Calculated properties

1. low-density amorphous structure of InGaZnO4 at 4.75 grams per cubic centimetre, O atom (bonded to 1 Ga and 2 Zn; 3.47 Å from the defect) at interstitial H (charge -1; as a hydroxyl; nearest metals Ga at 2.3 Å, Zn at 2.5 Å, Ga at 2.7 Å, Ga at 2.8 Å and Zn at 3.0 Å): DFT (r2SCAN) (remark: such values missed their lab check; a learned potential made the glass; it may ionize in a larger cell; metals trap two of the electrons, and in HSE06 such forms are almost never as stable as charge +1; includes a lasting rearrangement of the glass) C_Q (e²qQ/h) of ¹⁷O 3.70 MHz, electric field gradient asymmetry parameter 0.35